Crystal, Case, Theory, Remark, Result
"Zr(NMe2)4 adsorbed on chlorinated monoclinic HfO2(-111), with 2.3 terminal Cl and 6.9 bridging Cl per nm²", "coverage 0.76 per nm², intact", rev-vdW-DF2//r²SCAN+rVV10, not checked against measurements, adsorption energy (negative if bound) -0.67 eV
aniline adsorbed on α-cristobalite SiO2(101) with 4.9 single silanols per nm², "coverage 0.61 per nm², intact", RPA@PBEsol//r²SCAN+rVV10, the same calculation in CCSD(T)-corrected RPA+rSE missed its lab check, adsorption energy (negative if bound) -0.70 eV
acetone adsorbed on bare Ir(111), "molecular adsorption, coverage 0.98 nm⁻²", r²SCAN+rVV10, this method missed its lab check, adsorption energy (negative if bound) -0.92 eV
CH3NCNCH3 adsorbed on Si-terminated CoSi2(111) precovered with 5.4 Cl per nm², surface cell area 1.12 nm², RPBE//rev-vdW-DF2, the same calculation in rev-vdW-DF2 missed its lab check on clean surfaces; the surface itself rearranges; the layer has a lower arrangement that the search missed, adsorption energy E_ads (negative = bound) -2.02 eV; adsorption energy penalty vs. the clean surface (positive = weaker binding) -0.72 eV
SiH(NMe2)3 adsorbed on bare Ni(111), "molecular adsorption, coverage 1.20 nm⁻²", vdW-DF2, "the same calculation in r2SCAN+rVV10 missed its lab check; at best metastable, as a reacted form is lower in r2SCAN+rVV10", adsorption energy (negative if bound) -0.90 eV
ZrCp(NMe2)3 adsorbed on β-Si3N4(0001) with 6.0 OH and 6.0 NH per nm², "coverage 0.67 per nm², intact", r²SCAN+rVV10, "not checked against measurements; the surface is metastable, as it has a lower form; at best metastable, as a reacted form is lower in r2SCAN+rVV10", adsorption energy (negative if bound) -0.75 eV
HfCl3* on Hf/N-terminated HfN(100), -, RPBE//rev-vdW-DF2, the same calculation in rev-vdW-DF2 missed its lab check, adsorption energy E_ads (negative = bound) -2.55 eV; formation energy w.r.t. Hf(s) + HCl(g) + H2(g) -5.31 eV
"HCl adsorbed on fluorinated bixbyite In2O3(111), with 3.4 bridging F per nm²", "coverage 0.56 per nm², intact", HSE06-D3//r²SCAN+rVV10, "not checked against measurements; at best metastable, as a reacted form is lower in r2SCAN+rVV10", adsorption energy (negative if bound) -0.22 eV
H2O adsorbed on bare W(110), "coverage 0.88 per nm², intact", rev-vdW-DF2, the same calculation in r2SCAN+rVV10 missed its lab check, adsorption energy (negative if bound) -0.72 eV
"AlMe2Cl adsorbed on diamond(111), with one H on each top C atom", "molecular adsorption, coverage 1.14 nm⁻²", RPA+rSE@PBEsol//r²SCAN+rVV10, "not checked against measurements; counts from the monomer, though the vapour can be largely dimers", adsorption energy (negative if bound) -0.40 eV
Al(Me-amd)(C2H5)2 adsorbed on Al-terminated θ-CuAl2(001), "Me-amd: N,N'-dimethylacetamidinate", optB88-vdW//rev-vdW-DF2, the same calculation in rev-vdW-DF2 missed its lab check, "adsorption energy E_ads (negative = bound) -1.95 eV; ΔE_form (ref. Al(s), CH4(g), NH3(g), H2(g)) 3.87 eV"
CH3CH2CH2CH3* on N/Ti-terminated TiN(100), -, optB88-vdW//rev-vdW-DF2, the same calculation in rev-vdW-DF2 missed its lab check, adsorption energy E_ads (negative = bound) -0.55 eV; ΔE_form (ref. CH4(g) and H2(g)) 1.40 eV
"atomic O adsorbed on bare Si0.5Ge0.5(100), with buckled dimers (p(2×2))", adsorbate surface density 0.82 × 10¹⁸ m⁻², HSE06-D3//r²SCAN+rVV10, the same calculation in r2SCAN+rVV10 missed its lab check; one random arrangement of the alloy; a bond of the surface opens, "adsorption energy (negative if bound) -6.40 eV; adsorption energy per half O2 molecule consumed, free O2 as reference -3.68 eV"
acetone adsorbed on bare anatase TiO2(101), "molecular adsorption, coverage 0.86 nm⁻²", rev-vdW-DF2//r²SCAN+rVV10, -, adsorption energy (negative if bound) -1.00 eV
"O2 adsorbed on hydroxylated rutile SnO2(110), with 4.7 terminal OH and 4.7 bridging OH per nm²", "molecular adsorption, coverage 0.78 nm⁻²", ωB97M-V//r²SCAN+rVV10, not checked against measurements; depends on the slab's thickness, adsorption energy (negative if bound) -0.14 eV
"ZnMe2 adsorbed on bare cubic TaN(100), distorted", "molecular adsorption, coverage 0.65 nm⁻²", vdW-DF2, "the same calculation in r2SCAN+rVV10 missed its lab check; the thin slab distorts; the surface is metastable, as it has a lower form", adsorption energy (negative if bound) -0.37 eV